Simulation summary

With PBEsol, we obtain for Ti2Cd (I4/mmm) (remark: without LO-TO splitting) a highest phonon wavenumber at q = 0 (without LO–TO splitting) of 274 cm⁻¹.